Calculated properties

| compound | space group | case | functional | remark | result |
|---|---|---|---|---|---|
| ordered In<sub>0.5</sub>Al<sub>0.5</sub>S | Cm, no. 8 | on the lattice of InAlSe2 | sX-LDA | - | computed smallest direct gap 1.866 eV |
| Al3SbAs2 | P-3m1 | - | LAK | - | energy of formation 0.0 eV/atom |
| TaPtSi | Pnma | - | DFT (PBEsol) | - | density of states within about 0.4 eV of the Fermi level 0.521 states/eV per atom; shear modulus (Hill average) 83.21 GPa; Young's modulus (Hill average) 224.1 GPa; Poisson's ratio (Hill average) 0.347; longitudinal speed of sound in a polycrystal 4.865 km/s; transverse speed of sound in a polycrystal 2.356 km/s |
| Ga2 Ni2 Sr1 | I4/mmm, no. 139 | - | hybrid DFT (HSE06) | doubtful: it relaxed to a cell whose proportions differ from the given one's by over 8% | energy of formation -0.4 eV/atom |